DFT results

Formula  Space group  Case  Functional  Remark  Result
(Ga$_{0.75}$Sb$_{0.25}$)$_2$O$_3$  C2/m  disordered solid solution  r2SCAN  The cell didn't keep the structure that is given, since its atoms moved up to 1.4 Å from their sites, so its values are those of a distorted form  mean atomic volume 11.9 Å3/atom
Sr$_2$YAg$_5$S$_6$ (strontium yttrium silver sulfide)  C2/m  interstitial H atom  r2SCAN with HSE06 band edges  -  (-1/+1) defect level above the top of the valence band 1.52 eV; (-1/+1) defect level below the bottom of the conduction band 0.77 eV
MgCN$_2$ (magnesium cyanamide)  P6$_3$/mmc  N interstitial, optimal growth conditions for forming the defect  r2SCAN with HSE06 band edges  -  formation energy with the Fermi level at midgap 5.38 eV
half-Heusler TbPtSb  -  O atom occupying a Sb lattice site  r2SCAN with HSE06 band edges  -  number of unpaired spins in charge state 0 1; number of unpaired spins in charge state -1 0.00